Q: What does r²SCAN+rVV10 give for Ag8MnSb7S8 in P1?
A: The compression modulus is 37 GPa.

Q: What does r2SCAN give for FeIn8V7O32 in Fmm2, No. 42?
A: The compression modulus is 87 GPa.

Task: estimate the r2SCAN result for Sr2PdTl3 in Cm.
Answer: compression modulus 43 GPa

Q: What does r2SCAN give for Zr8GeSi7 in P-1, No. 2?
A: The compression modulus is 147 GPa.

Q: What does r2SCAN give for MgSb2Te4 in R-3m, No. 166?
A: The compression modulus is 23 GPa.

Task: estimate the r2SCAN result for cubic BaPtAs.
Answer: compression modulus 77 GPa

Task: estimate the r²SCAN+rVV10 result for Hf2Al3 in Fdd2, No. 43.
Answer: compression modulus 124 GPa

Q: What does r2SCAN give for YRhGe in Pnma, No. 62?
A: The compression modulus is 127 GPa.

Task: estimate the r2SCAN result for KLu2CuS4 in Cmcm, No. 63.
Answer: compression modulus 61 GPa

Q: What does r2SCAN give for Zr2Ta3Si4 in P21/c, No. 14?
A: The compression modulus is 189 GPa.

Task: estimate the r²SCAN+rVV10 result for Al4SbP3 in Amm2, No. 38.
Answer: compression modulus 80 GPa

Q: What does r2SCAN give for Zn7FeTa8O28 in P1, No. 1?
A: The compression modulus is 131 GPa.

Task: estimate the r2SCAN result for LiIn3As2S2 in P-4m2, No. 115.
Answer: compression modulus 47 GPa

Task: estimate the r2SCAN result for Ba2SnS4 in P21/c, No. 14.
Answer: compression modulus 35 GPa

Task: estimate the r²SCAN+rVV10 result for ScWN2 in P-1, No. 2.
Answer: compression modulus 300 GPa

Task: estimate the r²SCAN+rVV10 result for PtHg7As16 in P-1, No. 2.
Answer: compression modulus 39 GPa

Q: What does r2SCAN give for YBi3O6 in R-3, No. 148?
A: The compression modulus is 54 GPa.

Task: estimate the r2SCAN result for CaBe2N2 in I4/mcm.
Answer: compression modulus 121 GPa

Task: estimate the r2SCAN result for InNb3O9 in Cc.
Answer: compression modulus 126 GPa

Task: estimate the r2SCAN result for Nb2MoRu in Fm-3m, No. 225.
Answer: compression modulus 241 GPa

Task: estimate the r2SCAN result for Cr3Ir5 in Amm2, No. 38.
Answer: compression modulus 261 GPa

Q: What does r2SCAN give for Sr6In2O in Fm-3m?
A: The compression modulus is 28 GPa.

Q: What does r²SCAN+rVV10 give for Na6HgBi5 in Cmmm, No. 65?
A: The compression modulus is 31 GPa.

Q: What does r2SCAN give for Na2GeO3 (sodium metagermanate) in Cmc21, No. 36?
A: The compression modulus is 61 GPa.

Q: What does r²SCAN+rVV10 give for BaDyCuTe3 in Cmcm, No. 63?
A: The compression modulus is 43 GPa.

Task: estimate the r²SCAN+rVV10 result for Tl2MgSnSe4 in I-42m, No. 121.
Answer: compression modulus 31 GPa

Q: What does r2SCAN give for LiNi3O4 in P-1, No. 2?
A: The compression modulus is 175 GPa.

Q: What does PBEsol give for Ti2SiN in P63/mmc, No. 194?
A: The compression modulus is 196 GPa.

Q: What does r2SCAN give for Sm11Mg9Ni4 in Cmmm?
A: The compression modulus is 48 GPa.

Q: What does r²SCAN+rVV10 give for La2MgCu2 in P4/mbm?
A: The compression modulus is 54 GPa.

Q: What does r2SCAN give for KHgSb in P63/mmc?
A: The compression modulus is 24 GPa.

Task: estimate the PBEsol result for Pt5TlAs in P4/mmm.
Answer: compression modulus 212 GPa